[PBE+U] NaCuO2(100) slab (C2/m), 5.7 Å thin film: E_vac − E_CBM = 5.06 eV
[DFT (PBEsol)] Si3C (Pmn21), (100) surface, 10.0 Å film: E_vac − E_CBM = 4.42 eV
[DFT-LDA] YScN2 (C2/m), (010) surface, 5.0 Å film: E_vac − E_CBM = 2.80 eV
[RPBE] InGaAsSb (R3m), (11-20) surface, 8.5 Å film: E_vac − E_CBM = 3.57 eV
[DFT (PBE)] SnSi3 (Fmm2), (010) surface, 14.4 Å film, hydrogen-capped: E_vac − E_CBM = 3.82 eV
[HSE06@PBE] ordered Sn0.5Ge0.5O2(001) slab (I4_1/a), 8.0 Å thin film: E_vac − E_CBM = 6.22 eV
[SCAN] ZrCoBi(110) slab (F-43m), 11.0 Å thin film: E_vac − E_CBM = 3.88 eV
[HSE06@PBE] Cs2PdI6 (I4/mmm), (100) surface, 9.2 Å film: E_vac − E_CBM = 4.77 eV
[r2SCAN meta-GGA] PbCaH4(100) slab (Pmn2_1), 7.2 Å thin film: E_vac − E_CBM = 3.02 eV
[PBE+D3(BJ)] Bi2Te3 (R-3m), 2D sheet, 2-layer slab: E_vac − E_CBM = 4.40 eV [measured: Bi2Te3 (R-3m): electron affinity = 5.2 eV]
[DFT (PBEsol)] GaAlPSb(11-20) slab (P3m1), 6.1 Å thin film: E_vac − E_CBM = 4.68 eV
[DFT (PBEsol)] GaAl2PAs2(11-20) slab (P3m1), 7.9 Å thin film: E_vac − E_CBM = 4.30 eV
[DFT (PBEsol)] ordered PbSe0.5Te0.5(100) slab (C2/m), 14.5 Å thin film: E_vac − E_CBM = 3.63 eV
[DFT (PBEsol)] rutile SnO2(001) slab, 4.8 Å thin film: E_vac − E_CBM = 5.76 eV [measured: SnO2 (P42/mnm): electron affinity = 4.8 eV]
[revTPSS] diamond cubic Si (Fd-3m), (110) surface, 9.6 Å film, hydrogen-capped: E_vac − E_CBM = 3.75 eV
[DFT-LDA] Sb2Te3 (Pnma), 2D sheet, 1L nanosheet: E_vac − E_CBM = 4.08 eV
[DFT (PBEsol)] Ta2O5(110) slab (Cmmm), 11.0 Å thin film: E_vac − E_CBM = 4.13 eV [measured: Ta2O5 (phase not stated): electron affinity = 3.3 eV]
[DFT (PBE)] MoSTe, 2D sheet (remark: doubtful): E_vac − E_CBM = 4.85 eV
[PBEsol+D3(BJ)] GeAsSe (Pnna), sheet, 3 layers: E_vac − E_CBM = 4.04 eV
[DFT (PBE)] Ge2Si(100) slab (I-4m2), slab thickness 6.0 Å, H-passivated: E_vac − E_CBM = 3.22 eV
[DFT-LDA] SbAsN2, 2D sheet (remark: doubtful: it relaxed to a cell whose proportions differ from the given one's by over 8%): E_vac − E_CBM = 3.06 eV
[PBEsol0] Cu2WP2Cl2, neutral Cl vacancy (V_Cl) in a sheet, 28 atoms/cell (remark: doubtful): E_vac − E_CBM = 4.09 eV
[DFT (PBE)] CdSn2O3(100) slab (C2/m), 9.1 Å thin film: E_vac − E_CBM = 2.94 eV
[DFT (PBE)] low cristobalite (SiO2), (100)-oriented surface, 5.1 Å thin film: E_vac − E_CBM = 2.93 eV [measured: SiO2 (amorphous): electron affinity = 0.9 eV (298 K)]
[HSE06@PBE] Al8Te2Se3S3 (Cm), 2D sheet, 2-layer slab (remark: doubtful): E_vac − E_CBM = 3.57 eV
[DFT (PBE)] Y3C2I(11-20) slab (P-3m1), 3.7 Å thin film: E_vac − E_CBM = 1.97 eV
[DFT (PBE)] HfZrO4, (010) film, about 10 Å thick (on the ordered crystal's own axes), with Se for the outermost O: E_vac − E_CBM = 4.52 eV
[HSE06@PBE] wurtzite ZnTe (P63mc), (11-20) surface, 4.4 Å film: E_vac − E_CBM = 2.70 eV [measured: ZnTe (zincblende, F-43m): electron affinity = 3.53 eV]
[HSE06@PBE] BiAsSeTe2 (R3m), sheet, 3 layers (remark: doubtful): E_vac − E_CBM = 4.50 eV
[PBE+D3] ordered Ga0.5Al0.5As(11-20) slab (P3m1), 4.0 Å thin film: E_vac − E_CBM = 3.55 eV
[r2SCAN+D3(BJ)] ordered InTe0.5Se0.5 (Cm), 2D sheet, 2-layer slab (remark: doubtful): E_vac − E_CBM = 4.14 eV
[DFT (PBE)] In4GaAs4Sb(11-20) slab (R3m), 4.3 Å thin film: E_vac − E_CBM = 3.62 eV